DFT results

At the PBEsol level, trigonal Na2LiIrBr6 in P-3m1 (remark: without LO-TO splitting) shows a highest-frequency Γ mode without LO–TO splitting of 268 cm-1.
At the PET-OMat-S (machine-learned potential) level, rhombohedral YCrF6 in R-3 (remark: without LO-TO splitting) shows a highest-frequency Γ mode without LO–TO splitting of 607 cm-1.
At the PET-MAD-S 1.6 (machine-learned potential) level, cubic KNaSrSn in F-43m (remark: without LO-TO splitting) shows a highest-frequency Γ mode without LO–TO splitting of 146 cm-1.
According to HSE06, cubic SrAlF6 in Fm-3m (+3.6% biaxial strain in the (001) plane) (remark: without LO-TO splitting) has a highest-frequency Γ mode without LO–TO splitting of 597 cm-1.